{"formula": "SnGaAuS₄", "sg": "I4̄", "case": "using the AgGaSnS₄ cell parameters", "xc": "RS-DDH", "calculated smallest direct gap [eV]": 1.859}